{"compound": "a-Si:H with 10 at.% H (H12Si108 model)", "system": "reaction Si-Si + H2S → Si-SH + H-Si of one molecule with one Si-Si bond, at one 2.45 Å bond picked for a low product, with the attacked Si bonded to 1 H and 3 Si, and the leaving Si to 4 Si at angles of 109°, 119° and 122° to the bond", "method": "r²SCAN+rVV10", "remark": "a learned potential made the glass; some cells of the glass have a lower form", "ΔE_ZPE (free gas + empty glass → pre-reactive complex) [eV]": 0.04}